{"formula": "Li2PtH4", "sg": "I4/mmm", "xc": "MACE-MPA-0 (machine-learned potential)", "elastic constant C44 [GPa]": 11.05, "Hill-averaged Poisson ratio": 0.292, "longitudinal sound speed in the polycrystalline material [km s⁻¹]": 3.582, "S-wave velocity of the polycrystalline material [km s⁻¹]": 1.941, "Debye characteristic temperature from elastic data [K]": 299.7}
{"formula": "tetragonal MgAl₂HfO₆", "sg": "P4/mmm", "xc": "MACE-MPA-0 (machine-learned potential)", "elastic constant C44 [GPa]": 116.7, "Hill-averaged Poisson ratio": 0.251, "longitudinal sound speed in the polycrystalline material [km s⁻¹]": 7.695, "S-wave velocity of the polycrystalline material [km s⁻¹]": 4.435, "Debye characteristic temperature from elastic data [K]": 687.1}
{"formula": "tetragonal PtCoNiSi₆", "sg": "I4mm", "xc": "MACE-MPA-0 (machine-learned potential)", "elastic constant C44 [GPa]": 40.83, "Hill-averaged Poisson ratio": 0.393, "longitudinal sound speed in the polycrystalline material [km s⁻¹]": 5.784, "S-wave velocity of the polycrystalline material [km s⁻¹]": 2.428, "Debye characteristic temperature from elastic data [K]": 337.6}
{"formula": "PbSiGe2", "sg": "P-4m2", "case": "on the lattice of SnSiGe2", "xc": "PBEsol", "remark": "doubtful: differences from other cells or methods may come from unequal k-meshes, smearings or other settings", "elastic constant C44 [GPa]": 32.44, "Hill-averaged Poisson ratio": 0.322, "longitudinal sound speed in the polycrystalline material [km s⁻¹]": 4.081, "S-wave velocity of the polycrystalline material [km s⁻¹]": 2.092, "Debye characteristic temperature from elastic data [K]": 239.8}